First-principles data

[r2SCAN+rVV10] trigonal BaSrAu2Bi2 (01-11) surface in P-3m1: work function = 2.79 eV
[r²SCAN] orthorhombic ZrRhZn (011) surface in Cmcm: work function = 3.76 eV
[r²SCAN] Rh2ZnB in Cmcm, (150) surface: work function = 4.67 eV
[r²SCAN] tetragonal La2InTe (110) surface in P4/mmm: work function = 2.92 eV
[r²SCAN] tetragonal PtZn4 (121) surface in I4/m: work function = 4.67 eV
[r2SCAN+rVV10] orthorhombic Sc3SbS (112) surface in Pnma: work function = 3.14 eV
[r2SCAN+rVV10] monoclinic Sc2V2C3 (101) surface in C2/m: work function = 3.62 eV
[r²SCAN] cubic Ru (111) surface in Fm-3m: work function = 4.94 eV [experiment: Ru (hcp, P63/mmc): work function 4.71 eV (298 K)]
[r2SCAN+rVV10] hexagonal ScHfN2 (10-10) surface in P63/mmc: work function = 3.51 eV
[r²SCAN] tetragonal Fe5Co4 (112) surface in I4/mmm: work function = 4.61 eV
[r²SCAN] tetragonal CaPt4Ga2 (312) surface in I4/mmm: work function = 4.01 eV
[r²SCAN] tetragonal Cu7Be (110) surface in P4/mmm: work function = 4.63 eV
[r²SCAN] FeB in Cmcm, (010) surface: work function = 4.43 eV [experiment: FeB (Pnma): work function 3.6 eV]
[LDA] orthorhombic Sc3Ag4Al4 (100) surface in Immm: work function = 3.79 eV
[r²SCAN] tetragonal Ti2WB2 (301) surface in P4/mbm: work function = 4.03 eV
[r2SCAN+rVV10] orthorhombic Sc3AlSi2 (010) surface in Cmcm: work function = 3.03 eV
[r²SCAN] orthorhombic Fe5Ir (111) surface in Cmmm: work function = 4.07 eV
[r²SCAN] orthorhombic YSi2 (001) surface in Cmcm: work function = 3.13 eV [experiment: YSi2 (phase not stated): work function 3.26 eV]
[r²SCAN] orthorhombic Y5Te3 (010) surface in Pnma: work function = 3.12 eV
[RPBE] tetragonal Fe3Co4Al (112) surface in P4/mmm: work function = 4.63 eV
[r2SCAN+rVV10] trigonal La2TeI2 (0001) surface in P-3m1: work function = 3.80 eV
[r²SCAN] hexagonal HfWSi (10-11) surface in P-62m: work function = 4.15 eV
[r²SCAN] Cr2GeC MAX phase (10-12) surface in P63/mmc: work function = 4.35 eV
[GGA-PBEsol] monoclinic Zr5N2 (001) surface in C2/c: work function = 2.98 eV
[r²SCAN] orthorhombic ZrNb2Tc (112) surface in Immm: work function = 4.33 eV
[r²SCAN] orthorhombic TiGeSi (151) surface in Cmcm: work function = 4.41 eV
[r²SCAN] orthorhombic ScZr2Co (221) surface in Pnma, ISPIN = 1: work function = 3.55 eV
[r²SCAN] tetragonal Fe2Co (105) surface in I4/mmm: work function = 4.40 eV
[r²SCAN] orthorhombic Pd2Tl (100) surface in Pnma: work function = 4.25 eV
[r²SCAN] Sc3Zr2Sb3 in P63/mcm, (11-22) surface: work function = 3.54 eV
[r²SCAN] hexagonal GdPt2Sn (10-11) surface in P63/mmc: work function = 3.31 eV
[r2SCAN+rVV10] orthorhombic Y2Cu2Ag (041) surface in Cmmm: work function = 3.50 eV